First-principles data

WAs (Cmcm, no. 63), -1.5% biaxial strain in the (001) plane by r2SCAN → DOS within ~0.4 eV of E_F 0.538 states/eV per atom, E_strain 7.270 meV per atom, average in-plane stress (tensile positive) -4.814 GPa
Mo3PtS4Te4 (R3m, no. 160) by HSE06 → calculated E_g 0.0 eV
In2GaP2As (Immm, no. 71), at 20 GPa by r2SCAN → DOS within ~0.2 eV of E_F 0.408 states/eV per atom
Zr6FeGa5 (Immm, no. 71) by r2SCAN → DOS within ~0.4 eV of E_F 0.645 states/eV per atom, spin polarisation of the electronic states near the Fermi level 0.61 %, maximum atom-resolved spin moment 2.316 μB
YSc2Ga2N5 (R3m, no. 160) by LAK → electron effective mass m* 0.48 m_0
ordered LaFeSi0.5Ge1.5 (Cm, no. 8) by HSE06 (remark: doubtful: it includes the strain energy of another functional's geometry) → configurational energy (Pm ordering taken as zero) 35.09 meV per atom
Hf3Zr3CoSb2 (P-62m, no. 189) by r2SCAN → DOS within ~0.2 eV of E_F 0.702 states/eV per atom, G_VRH 76.97 GPa, polycrystalline Young's modulus (Hill) 192.2 GPa, single-crystal elastic constant C11 227.4 GPa, single-crystal elastic constant C12 88.55 GPa, single-crystal elastic constant C13 80.61 GPa
InCo2AsP (Fmm2, no. 42), on the lattice of MgCo2AsP by AM05 → calculated E_g 0.0 eV
Ca3Sc2O6 (I4/mmm, no. 139) by mBEEF (remark: doubtful: it includes the strain energy of another functional's geometry) → enthalpy of formation -3.3 eV per atom
ordered GaTa0.25Nb0.75O4 (C2, no. 5), -3.6% uniaxial strain along [001] by PBEsol (remark: doubtful) → hole conductivity effective mass (directional harmonic mean) 1.583 m_0
Ag4In2SnSb (Pm, no. 6) by MACE-MPA-0 (machine-learned potential) (remark: doubtful: it relaxed to a cell whose proportions differ from the given one's by over 8%) → min. optical phonon freq. at Γ (imag. as negative) 34.94 cm^-1
Mg4Sn3 (Immm, no. 71), at 0.5 GPa by HSE06 → calculated E_g 0.0 eV
NbAl3 (Pm-3m) by LDA (remark: doubtful: it includes the strain energy of another functional's geometry) → enthalpy of formation -0.3 eV per atom [lab value: NbAl3 (I4/mmm): formation enthalpy -28.4 kcal/mol (298 K)]
WTi3S7Te (Pm, no. 6) by r2SCAN+rVV10 → DOS within ~0.4 eV of E_F 0.490 states/eV per atom
ordered Hf0.75Ti0.25O2 (I-42m, no. 121) by HISS+SOC → calculated E_g 6.1 eV
ordered Sn0.75Ge0.25 (I-42d, no. 122), on the lattice of InSn3 by AM05 → DOS within ~0.2 eV of E_F 0.519 states/eV per atom
Hf3Zr3GaBi2 (P-62m, no. 189) by MACE-MPA-0 (machine-learned potential) → min. optical phonon freq. at Γ (imag. as negative) 63.49 cm^-1
YLuAl2O6 (P-3m1), +2% uniaxial strain along [1-100] by r2SCAN → hole conductivity effective mass (directional harmonic mean) 1.258 m_0, E_strain 2.444 meV per atom, applied uniaxial stress (σ > 0 for tension) 3.628 GPa
C2N2S (Cmce, no. 64) by HSE06+BSE → electron–hole binding energy of the lowest direct excitonic state 2.545 eV, lowest bright exciton energy 3.975 eV, 589 nm reflectivity 7.527 %, RI at 589 nm 1.756
CsHg2TlTe4 (I222, no. 23) by r2SCAN → G_VRH 6.32 GPa, polycrystalline Young's modulus (Hill) 16.06 GPa, isotropic Poisson ratio (VRH) 0.270, v_L (polycrystal) 1.810 km s⁻¹, shear sound speed (polycrystalline) 1.016 km s⁻¹
C5OsSe5 (C2/c, no. 15) by r2SCAN → hole conductivity effective mass (directional harmonic mean) 1.080 m_0
CH3SiNO (Pnma, no. 62), at 2 GPa by DD-r2SCANH → calculated lowest direct bandgap 9.014 eV
C2H6Cl5SeTa (Cmc21, no. 36), +2% biaxial strain in the (001) plane, other dimensions held by r2SCAN+D3(BJ) → hole conductivity effective mass (directional harmonic mean) 4.724 m_0, E_strain 0.927 meV per atom, average in-plane stress (tensile positive) 0.393 GPa
Fe4NiGa2 (R-3m, no. 166), -1.5% biaxial strain in the (0001) plane by r2SCAN → magnetic moment per atom 1.4 Bohr magnetons per atom